r2SCAN+rVV10 predicts that orthorhombic CaBr<sub>2</sub> (100) deposited on C54 RuAl<sub>2</sub> (101) has an interface separation energy of 0.347 J/m^2, a shortest interatomic distance across the interface of 2.57 Å and an interface dipole Δ of 0.888 eV.
r2SCAN+rVV10 gives hexagonal MoS<sub>2</sub> (0001) deposited on CrVO4-type InVO<sub>4</sub> (010) an interface separation energy of 0.264 J/m^2, a shortest interatomic distance across the interface of 2.98 Å and an interface dipole Δ of -1.17 eV.
r2SCAN+rVV10 with HSE06 band edges gives tetragonal Pt<sub>2</sub>Si (112) deposited on cubic K<sub>2</sub>O (111) (remark: this method failed a lab check: a barrier's change between two metals on one substrate) an electron Schottky barrier of 2.58 eV and a hole Schottky barrier of 0.636 eV.
r2SCAN+rVV10 with HSE06 band edges predicts that the cubic BaF<sub>2</sub> (111)/cubic Si (111) interface has a valence band step from the substrate to the film of -6.17 eV and a conduction band step from the substrate to the film of 1.55 eV.